Computed values

| crystal | space group | case | theory | remark | result |
|---|---|---|---|---|---|
| bulk InAs (F-43m) in which Se substitutes for 6.25% of the As (N_Se = 1.1×10²¹ cm⁻³) | - | periodic impurity array (q = 0), undoped r2SCAN+rVV10 latt. params., w/o SOC | LAK on r2SCAN geometries | not checked against measurements | Fermi energy measured from the bottom of the conduction band for rigid filling of the undoped host bands with as many electrons 1.318 eV; density of states at EF with the host bands unperturbed and EF shifted to give the same electron concentration 5.4e+21 per eV per cm³ |
| the reaction CHCHCC* → CCHCC* + H* on Si-terminated PtSi(011) (axes b < a < c) | - | - | RPBE//rev-vdW-DF2 | not checked against measurements | reaction energy with each species adsorbed separately 0.99 eV |
| gas-phase dissociative ionization e⁻ + W(O)Me → WMe + O⁺ + 2 e⁻ | - | - | r2SCAN-D4//ωB97X-D3(BJ) | not checked against measurements | 0 K thermochemical limit for the reaction 21.07 eV |
| (33-62) twin in TaN (WC prototype) | - | - | RPBE | not checked against measurements | γGB 2.423 J m⁻² |
| Si(100)-(2×1):H with one H on each dimer atom | - | etch step (*Si)2(*SiH)SiH + NH3(g) → (*Si)2SiH(NH2) + *SiH2 (NH3 breaking the Si-Si dimer bond), simulation cell with a 1.18 nm² cross-section parallel to the surface | ωB97M-V//r2SCAN+rVV10 | not checked against measurements | E_ads before reaction (negative = bound) -0.26 eV; E(product) − E(separated reactants) -0.46 eV |
| otherwise clean Si(001)-2×1, with one Ga atom as the first atom's partner in its dimer | - | reaction Cl* + H* → HCl(g) (recombinative desorption) at neighbouring atoms of two dimers in one row (Si-Cl and Si-H), 2.36 nm² cell | HSE06-D3(BJ)//r2SCAN+rVV10 | not checked against measurements | ΔE_rxn (separated products) 2.83 eV; reaction energy with products still adsorbed 2.38 eV; desorption energy of the volatile product 0.45 eV |
| Zn in place of one Si atom 3.0 Å below the Si-terminated NiSi2(111) surface | - | - | rev-vdW-DF2 | this method missed its lab check on pure metals | formation energy of substitutional Zn on the Si site (referenced to the elemental solids) -0.27 eV; segregation energy relative to the equivalent site 4.6 Å below the surface (negative if this site is favored) 0.03 eV |
| surface reaction CoH(PF3)3_ads → Co(PF3)3_ads + H_ads on CoSi(100), Co/Si termination | - | - | RPBE//rev-vdW-DF2 | this method puts whole depositions too far uphill | reaction energy with each species adsorbed separately 0.17 eV |
| O vacancy with added H near the amorphous SiO2/amorphous InGaZnO4 interface (model 2) | - | in the amorphous InGaZnO4, 2.1 Å away from interface 2 | r2SCAN | one site in one model; a lower structure may be missing; the passivant doesn't stay bonded at the defect; its depth differs with its charge; not checked against measurements | passivation reaction energy at the midgap Fermi level of amorphous InGaZnO4, chemical potential set by H2 molecules (negative if exothermic) -1.12 eV |
| dissociation step AlH(N(CH3)3)(ad) → AlH(ad) + N(CH3)3(ad) on the Pt(111) slab | - | - | harmonic transition-state theory on optB88-vdW//rev-vdW-DF2 | the same calculation in rev-vdW-DF2 missed its lab check on barriers | log10 of the reverse reaction rate per site in s⁻¹ at unit coverages and 300 °C 6.7 |
| substrate-free Hf0.5Zr0.5O2 film 6 cation layers thick, cut parallel to the (110) plane of the tetragonal P42/nmc crystal | - | indexed using lattice parameters 3.6, 3.6 and 5.2 Å, Hf planes alternating with Zr planes, 1 exchange(s) of type O → 2 F per 26 Å² on each of the two surfaces | r2SCAN+rVV10 | the same calculation in HSE06 missed its lab check; it may have no barrier to the lower form; only metastable; the k-mesh can miss a band edge | ionization energy from the bulk VBM at the surface with the higher vacuum level 8.62 eV; E_vac − E_VBM(bulk) on the side with the lower vacuum level 8.55 eV |
| NH3* + O* -> NH2* + OH* on Al/Rh-terminated RhAl (110) | - | - | RPBE//rev-vdW-DF2 | - | E_act vs. separately adsorbed reactants 0.87 eV |
| Pt_Ir defect 3.8 Å below the Ir(100) surface | - | - | RPBE on rescaled rev-vdW-DF2 geometries | the same calculation in rev-vdW-DF2 missed its lab check on pure metals; the real surface reconstructs, unlike this one | formation energy of substitutional Pt on the Ir site (referenced to the elemental solids) 0.18 eV |
| a (001) superlattice of anatase TiO2 and SnO2 | - | 3 and 1 cation planes in turn, stress-free, space group P-4m2, the ideal anatase cell's axes a ≤ b, single domain at 0 K and fixed strain | PBEsol | the same calculation in r2SCAN+rVV10 missed its lab check | average total (electronic + ionic) dielectric constant 51.0; out-of-plane static dielectric constant 18.7; εs along a 67.2; static dielectric tensor component εbb 67.2; static permittivity εc 18.7 |
| the reaction NH* → H* + N* on Al-terminated Al3Ta(110) | - | - | rev-vdW-DF2 | - | stretched N-H bond length in the TS geometry (bond breaking) 1.66 Å; ν‡ (magnitude of the imaginary frequency, fixed slab) 1119 1/cm; net charge on the adsorbate at the saddle point (Bader partitioning) -2.17 e; zero-point energy contribution to the forward activation barrier -0.19 eV |
| a-InGaZnO4 (cooling rate 270 K/ps) | - | O atom (neighbours Ga at 1.89 Å (which has 5 O), Ga at 1.92 Å (4 O), Zn at 1.93 Å (4 O); 3.53 Å from the defect) at interstitial H (charge -1; as H on metal; nearest metals Ga at 1.7 Å, Zn at 1.8 Å, Zn at 2.6 Å, In at 3.0 Å and Ga at 3.1 Å) | LAK on r2SCAN geometries | such values missed their lab check; a learned potential made the glass; usually not the lowest form at this charge | nuclear quadrupole coupling constant C_Q of ¹⁷O 5.05 MHz; quadrupole asymmetry parameter η 0.35 |
| gas-phase dissociation ZnEt(NEt2) → Zn(NEt2) + C2H5 | - | - | r2SCAN-D4//ωB97X-D3(BJ) | not checked against measurements | energy required to break the bond at T = 0 K 2.78 eV |
| adsorbed CO2 on bare Ru(0001) | - | not dissociated, surface concentration 0.99E14 cm-2 | rev-vdW-DF2 | - | shortest adsorbate–surface C–Ru distance 2.09 Å |
| YAl3N4 | Cm | W on Al's site, an ordered alloy, on the 2a site with 4 N neighbours at a mean 1.96 Å | DD-RSH-CAM | spin-orbit coupling matters here, and is left out; less sure for a partly filled d or f shell | (3+/2+) triple donor level above the valence band 2.31 eV; (3+/2+) triple donor level below the conduction band 1.96 eV |
| an isolated pair of neutral Si atoms | - | lowest electronic state found, head-on collision, by centre-of-mass energy | scalar-relativistic CCSD(T) | not checked against measurements | distance of closest approach at 1 eV 1.631 Å; distance of closest approach at 3 eV 1.549 Å; distance of closest approach at 10 eV 1.379 Å; distance of closest approach at 30 eV 1.138 Å; distance of closest approach at 100 eV 0.834 Å; distance of closest approach at 300 eV 0.606 Å |
| isolated neutral Rb–Mo atom pair | - | zero of energy at infinitely separated atoms, lowest electronic state obtained | scalar-relativistic PBE0 | not checked against measurements; the basis may hold a barely bound electron too tightly | interatomic potential energy U(r) at r = 0.35 Å 6431.0 eV |
| gaseous MoOBr2 | - | - | PW6B95-D3(BJ)//ωB97X-D3(BJ) | the singlet is spin-contaminated, so the true gap may be twice this | energy of the singlet state with respect to the triplet state 25.6 kJ/mol |
| O interstitial near the amorphous Al2O3/amorphous InGaZn4O7 interface | - | 5.4 Å inside a-Al2O3 from interface 2, coordinated by 1 O (q = +2) or 4 Al (q = -2) | HSE06 | one site in one model; the defect moves or rebonds away from this site; not converged with the cell's size; its depth differs with its charge; this method missed its lab check | effective Hubbard correlation energy U of the defect at charge -1 -1.50 eV |
| lutetium nickel silicide (Lu2Ni3Si5) | #72 | relaxed using the r2SCAN functional, c the shortest axis and b the longest | LAK + Boltzmann transport with a constant mean free path | the same calculation in r2SCAN missed its lab check | ordinary Hall coefficient for B ∥ a and ωcτ ≪ 1 at 295 K (RH < 0 for electrons) 7.34 ×10⁻¹⁰ m³/C; ordinary low-field Hall coefficient RH for B ∥ b at 295 K (negative for electrons) 7.99 ×10⁻¹⁰ m³/C; low-field ordinary Hall coefficient RH at 295 K for B ∥ c 10.3 ×10⁻¹⁰ m³/C; direction-averaged ordinary low-field Hall coefficient RH at 295 K (negative for electrons) 8.53 ×10⁻¹⁰ m³/C |
| wurtzite GaN with Y on 8.33% of the cation sites | - | (0001) film at +1% biaxial strain, one quasi-random Ga44Y4N48 cell | HSE06 on r2SCAN+rVV10 geometries | this method missed its lab check | calculated VBM–CBM gap (counting any defect levels) 3.06 eV |
| bare Mo(100) following sulfur adsorption, 15.2 × 10¹⁴ cm⁻² S added | - | reaction S(g) → S(surface), simulation cell with a 0.79 nm² cross-section parallel to the surface | r2SCAN+rVV10 | this method missed its lab check; a rebuilt layer, which a real surface needn't reach; r2SCAN+rVV10's magnetism here may be an artefact | average reaction energy from zero to this coverage -5.42 eV |
| gaseous FeCp(CO)⁺ | - | quintet, cation of: carbonyl(cyclopentadienyl)iron | PBE0-D3(BJ)//ωB97X-D3(BJ) | a ground state's spin is unsure | triplet–quintet electronic energy gap, E(triplet) − E(quintet) 0.27 eV |
| hydroxylated α-cristobalite SiO2(101) with 4.9 single silanols per nm² | - | reaction O-H* + SiMe3(OEt) → O-SiMe2(OEt)* + CH4 (first ligand exchange), cell cross-section 1.63 nm² parallel to the surface | transition-state theory on rev-vdW-DF2//r2SCAN+rVV10 | r2SCAN+rVV10 missed its lab check on barriers | log10(k/s⁻¹) from the adsorbed state at 100 °C -13.0; log10(k/s⁻¹) from the adsorbed state at 200 °C -7.8; log10(k/s⁻¹) from the adsorbed state at 300 °C -4.4; log10(k/s⁻¹) from the adsorbed state at 400 °C -2.0 |
| the gas-phase dissociative ionization e⁻ + Ge(iPr)Cl3 → GeCl3 + iPr⁺ + 2 e⁻ | - | - | B2GP-PLYP-D3(BJ)//ωB97X-D3(BJ) | not checked against measurements | 0 K thermochemical limit for the reaction 10.53 eV |
| clean rutile SnO2(110) surface after O → 2 Cl exchange at 7.0 O sites per nm² | - | removal of one surface atom as SnCl4(g), simulation cell with a 1.29 nm² cross-section parallel to the surface | HSE06//r2SCAN+rVV10 | not checked against measurements; a rebuilt layer, which a real surface needn't reach; an upper bound; sensitive to the slab's thickness | energy cost of removal at the easiest site found, with any ligands abstracted from the surface -0.56 eV |
| gaseous Ru(C6H6)2 | - | name: bis(benzene)ruthenium | B2GP-PLYP-D3(BJ)//ωB97X-D3(BJ) | not checked against measurements; spin-contaminated; the ion is at best metastable | vertical detachment energy (VDE) of the structurally rearranged anion 1.14 eV |
| the reaction H2O* + O* → 2 OH* on Al/Sc-terminated Al3Sc(111) | - | - | rev-vdW-DF2 | this method missed its lab check | E_act vs. separately adsorbed reactants 0.48 eV |